First-principles data

trigonal Hf2 S1 Se2 Te1 (P3m1, no. 156) ((0001) plane strained biaxially by -1.2%) was studied in PBE+D3(BJ), where its DOS within ~0.2 eV of E_F equals 0.218 states/eV per atom, its ΔE vs. the undeformed cell equals 3.129 meV atom⁻¹ and its direction-averaged in-plane stress σ_ip (positive for tension) equals -1.661 GPa. Within GGA-PBEsol, rhombohedral Hf1 O6 Sn1 Zn2 (R3, no. 146) ((11-20) plane strained biaxially by +0.8%) is found to have a cell parameter a of 5.295 Å, a cell parameter along the c axis of 14.29 Å, a ρ of 7.578 g/cc, an average distance from each atom to its closest neighbor of 2.001 Å, a shortest Zn–neighbor distance in the first coordination shell of 1.978 Å and a longest Zn–neighbour distance in the first coordination sphere of 2.008 Å. trigonal B1 Ga1 N2 (P3m1, no. 156) ((0001) plane strained biaxially by -0.8%) was studied in GGA-PBEsol, where its calculated direct band gap equals 2.833 eV. LiBiHf2O6 (Fm-3m) was studied in MACE-MPA-0 (machine-learned potential), where its lowest zone-centre optic mode frequency (negative when imaginary) equals -265.7 1/cm. Experiment gives unstrained O3 W1 (P21/c) a band gap of 2.75 eV (crystalline). cubic O3 W1 (Pm-3m, no. 221) ((001) plane strained biaxially by +1.6%) was studied in HSE06@PBE, where its calculated E_g equals 2.07 eV. trigonal Mo1 S2 Se2 Ti1 (P3m1, no. 156) ((0001) plane strained biaxially by +4.5%) was studied in rVV10, where its volume per atom equals 21.9 A^3/atom. EuFe4Sb12 (Im-3) was studied in PBE+U, where its formation enthalpy equals -0.18 eV/atom. trigonal Cd1 Se1 Te5 Zn5 (P3m1, no. 156) was studied in SevenNet-l3i5 (machine-learned potential), where its lowest zone-centre optic mode frequency (negative when imaginary) equals 22.62 1/cm.